Simulation summary

LAK on r2SCAN geometries run on non-crystalline InGaZnO4, In atom (neighbours O at 2.08, 2.17, 2.35 and 2.48 Å; nearest metal Ga at 2.97 Å; 1.99 Å from the defect) with the most spin in its sphere at an O vacancy holding one H (charge 0; as H on metal; the missing O was bonded to 1 In, 1 Ga and 1 Zn; nearest metals Ga at 1.8 Å, In at 2.0 Å, Zn at 2.5 Å, Zn at 2.8 Å and Ga at 3.6 Å) (remark: not checked against measurements; a learned potential made the glass; it may ionize in a larger cell; the isotropic part lacks core polarization; this form is never the stable one in HSE06) finished: ¹¹⁵In isotropic hyperfine coupling constant = 6016 MHz, principal hyperfine parameter Aii of ¹¹⁵In (smallest in magnitude) = 5927 MHz, ¹¹⁵In hyperfine interaction along the principal axis of second-strongest coupling = 5931 MHz, largest-magnitude principal value of the ¹¹⁵In hyperfine tensor = 6191 MHz
r2SCAN ΔSCF run on alpha-quartz SiO2, silicon vacancy, charge 0, atom: O with 2 Si at 1.59 Å, 2.5 Å from the defect (remark: such values missed their lab check) finished: EB(O 1s) − EB(O 1s, perfect crystal) = -0.25 eV, O 1s BE shift due to initial-state effects, relative to the perfect lattice = -0.31 eV, final-state relaxation contribution to the O 1s BE shift from the perfect-lattice value = 0.06 eV